DFT results

AgI6Na2Pu in R3 was studied in r2SCAN+U, where its mean Bader charge (Na) equals 0.87 e, its mean Bader charge (Ag) equals 0.45 e, its mean Bader charge (Pu) equals 1.79 e and its mean Bader charge (I) equals -0.66 e.

Br2CdCs2F2 in I4/mmm was studied in r2SCAN+rVV10, where its electrons per atom (filled shells, F 2p) equals 5.8 and its band centre from the valence band top (filled shells, F 2p) equals -1.94 eV.

SmCuPCl in R-3m was studied in r2SCAN+rVV10, where its energy of formation equals -1.6 eV/atom.

HfK2PuTe4 in P2/m was studied in r2SCAN+rVV10, where its site moments (Pu) equals 5.19 μB and its site moments (Hf) equals 0.31 μB.

CaGa4Se7 in Pmn21 was studied in r2SCAN+rVV10, where its mean electron mass equals 0.30 m_e.

NiPt2Zr in P4/mmm was studied in r²SCAN, where its unscreened plasma energy of free electrons equals 2.46 eV, its lowest plasmon equals 13.67 eV, its sunlight absorbed by an opaque piece equals 42 %, its daylight through a 10 nm film equals 11 %, its width of hyperbolic range equals 0.00 eV and its mean interband ε2 from 800 to 2500 nm equals 17.

Within r2SCAN+rVV10, Br8Na2NpTl in P2/m is found to have a sizes of spin moments (with spin-orbit coupling, Np) of 2.82 μB.

Within r2SCAN+U+rVV10 shifted to the HSE06 gap, CuFeI4 in I-4 is found to have a theoretical onset above band gap of 0.08 eV, an onset of direct absorption at 10 per μm of 1.99 eV, a direct absorption at 589 nm of 27 per μm and an efficiency of an ideal solar cell 0.5 μm thick by direct absorption of 24.1 %.

Within r²SCAN, GeORhU in P4/nmm is found to have a volume of 17 Å³/atom.

MgZrAu in P63/mmc was studied in r²SCAN, where its absorption of a small sphere in water (400 to 700 nm) equals 15 μm²/μm³ and its absorption of a small sphere in water (700 to 1350 nm) equals 7.2 μm²/μm³.

Within r²SCAN, Mg4Pt4Y3 in Immm is found to have a mean Bader basin volume (Y) of 16.0 Å³, a mean Bader basin volume (Mg) of 6.7 Å³ and a mean Bader basin volume (Pt) of 38.4 Å³.

C12H16Cl5N2Sb in P-1 was studied in r2SCAN+rVV10, where its field gradient Vzz (Sb) equals -4.85 ×10²¹ V/m², its field gradient's asymmetry (Sb) equals 0.12, its quadrupole coupling size (Sb) equals 63.7 MHz and its highest NQR line (Sb) equals 19.1 MHz.

CaO3Re in Imm2 was studied in r²SCAN, where its mean Bader charge (Ca) equals 1.64 e, its mean Bader charge (Re) equals 1.81 e and its mean Bader charge (O) equals -1.15 e.

TaNbCAs in P63mc was studied in r²SCAN, where its states at the Fermi level equals 0.31 per eV per atom.

Br7In4 in C2/c was studied in r2SCAN+rVV10 shifted to the HSE06 gap, where its refractive index at 589 nm (at 4° from a) equals 2.18, its refractive index at 589 nm (along b) equals 2.21 and its refractive index at 589 nm (nearly perpendicular to the ab plane) equals 2.28.

Within r2SCAN+rVV10, AgI6NaPb2 in R3 is found to have an energy above hull of 36 meV/atom, a cohesive energy of 2.67 eV/atom, a density of 5.62 g/cm³ and a formation energy with spin-orbit coupling of -0.693 eV/atom.